{"compound": "reaction Ti(C2H5)CpCl2* → TiCpCl2* + C2H5* on Al-terminated Al3Ti(110)", "method": "harmonic transition-state theory on r²SCAN+rVV10//rev-vdW-DF2", "remark": "the same calculation in rev-vdW-DF2 missed its lab check on barriers; may include the slab's own magnetism; the barrier may be far too high, as the path may not begin at the reactant's lowest pose", "log10(k_rev/s⁻¹) at 300 °C, per site at unit coverages": -1.7}